At the PBEsol level, a (100)-oriented surface of Ca2Rh2Zn in C2/c, No. 15 (14.1 Å thick film) shows a WF of 3.13 eV. According to HISS, a (100)-oriented surface of Au5Ag2Cu in I4/mmm, No. 139 (4.0 Å thick film) has a WF of 4.93 eV. According to HSE06, a (110)-oriented surface of MnNiSn in F-43m, No. 216 (4.1 Å thick film) has a WF of 4.18 eV. According to LDA, a (110)-oriented surface of ScZrZn2 in Fm-3m, No. 225 (7.0 Å thick film) has a WF of 4.23 eV. At the r2SCAN+D3(BJ) level, the (11-20) surface of Nb4AlC2As in P-6m2 (6.4 Å film) shows a WF of 3.79 eV. According to r2SCAN, the (010) surface of PdAuBi4 in P21/c (10.2 Å film) has a WF of 4.08 eV. At the r2SCAN level, the (001) surface of CmAs in Fm-3m (8.7 Å film) shows a WF of 3.74 eV. According to LDA, a (11-20)-oriented surface of Ni2Ag2In5Bi in P3m1, No. 156 (9.0 Å thick film) has a WF of 4.32 eV. At the AM05 level, a (100)-oriented surface of CuAl11 in C2/m, No. 12 (21.7 Å thick film) shows a WF of 3.83 eV. At the v2-sregTM level, a film, in (100) orientation, of Sc2Zn2Sn (ca. 10 Å thick, in the ordered crystal's own setting, outermost Sc sites occupied by Y) shows a WF of 3.35 eV. According to PBEsol, a (110)-oriented surface of InGaAlSb3 in Amm2, No. 38 (8.2 Å thick film) (remark: doubtful: the cells may differ in a second way, such as a distortion that only some of them made, so their differences needn't come from the stated change) has a WF of 4.36 eV. At the HISS level, the (010) surface of La2YRhPd2Sn3 in Amm2 (13.1 Å film) shows a WF of 2.64 eV. According to r2SCAN, a (001)-oriented surface of Hf4ZrC5 in I4/m, No. 87 (9.2 Å thick film) (remark: doubtful) has a WF of 3.89 eV. According to HSE06+D3(BJ), an atomically thin sheet of TiTe in P4/nmm, No. 129 (thickness of 4 layers) has a WF of 3.83 eV. At the PBEsol level, the (111) surface of Mn3Pt in Pm-3m (4.1 Å film) shows a WF of 5.29 eV. According to HSEsol, a film, in (10-10) orientation, of Ti2Rh3Cu (~7 Å slab cut parallel to the {211} planes of the cubic parent structure) has a WF of 4.16 eV. According to r2SCAN, a (010)-oriented surface of CrZrTaC3 in Imm2, No. 44 (6.7 Å thick film) has a WF of 3.88 eV. At the r2SCAN level, the (010) surface of IrPdSi2 in Pmc21 (12.1 Å film) (remark: doubtful) shows a WF of 4.31 eV. According to r2SCAN, a (100)-oriented surface of WTiSi2 in Pmn21, No. 31 (6.0 Å thick film) has a WF of 4.50 eV. At the r2SCAN+SOC level, a (10-10)-oriented surface of Sc3Pt2Sn3 in P-62m, No. 189 (12.8 Å thick film) shows a WF of 3.90 eV. At the LDA level, a film, in (100) orientation, of MgLa2P2 (ca. 12 Å thick, in the ordered crystal's own setting, outermost La sites occupied by Y) shows a WF of 3.17 eV. At the r2SCAN level, a film, in (010) orientation, of MnFe3Co (ca. 8 Å thick, in the ordered crystal's own setting, outermost Mn sites occupied by Ni) shows a WF of 4.91 eV. At the EV93 level, a tin substitutional on aluminum (6-fold site) in a sheet of Al2S3 (1 in every 8 substituted) (remark: doubtful) shows a WF of 4.51 eV. According to r2SCAN, a (110)-oriented surface of SrAg3Ga2 in C2/m, No. 12 (8.2 Å thick film) has a WF of 3.29 eV.